{"compound": "Sc3AlO6", "space_group": "Cm", "system": "+1.6% strain applied along the [010] axis", "method": "rigid-ion Morse (force field)", "energy relative to the unstrained structure [meV/atom]": 2.195, "axial stress under uniaxial loading (tensile positive) [GPa]": 3.819}